Calculated properties

With HSE06, we obtain for a neutral hydrogen interstitial (H<sub>i</sub>) in alpha-SrGeP<sub>2</sub>O<sub>8</sub> (48-atom cell, from the pure elements) a defect formation energy of 2.23 eV. Calculations on a neutral barium vacancy (V<sub>Ba</sub>) in barium monosilicide (Pnma) (32-atom cell, Si-rich) with PBEsol yield a defect formation energy of 1.24 eV. Calculations on a neutral Al vacancy (site 1 of 2) in MgAl4O7 (C2/c) (48-atom cell, from the pure elements) with r2SCAN+D3(BJ)-ATM (remark: doubtful: it includes the strain energy of another functional's geometry) yield a defect formation energy of 13.12 eV. Calculations on a neutral zirconium vacancy (V<sub>Zr</sub>) in ZrTi<sub>2</sub>N<sub>3</sub> (zirconium titanium nitride) (P-3m1) (48-atom cell, from the pure elements) with SOGGA11 (remark: doubtful: it includes the strain energy of another functional's geometry) yield a defect formation energy of 3.50 eV. With PBEsol, we obtain for a neutral V vacancy (site 4 of 5) in V12Pt3As (Pmmm) (32-atom cell, from the pure elements) a defect formation energy of 2.49 eV. With PET-MAD-S 1.6 (machine-learned potential), we obtain for a neutral germanium vacancy (V<sub>Ge</sub>) in BaRu<sub>2</sub>Ge<sub>2</sub> (barium ruthenium germanide) (Fddd) (30-atom cell, from the pure elements) a defect formation energy of 4.18 eV. With mBEEF, we obtain for a neutral palladium vacancy (V<sub>Pd</sub>) (site 6 of 7) in Pt<sub>2</sub>Pd<sub>13</sub> intermetallic (P-1) (30-atom cell, Pd-rich) (remark: doubtful: it includes the strain energy of another functional's geometry) a defect formation energy of 1.09 eV. With PBEsol, we obtain for a neutral rhodium vacancy (V<sub>Rh</sub>) in BaIrRhSi<sub>2</sub> (barium iridium rhodium silicide) (I-4m2) (25-atom cell, from the pure elements) a defect formation energy of 2.37 eV.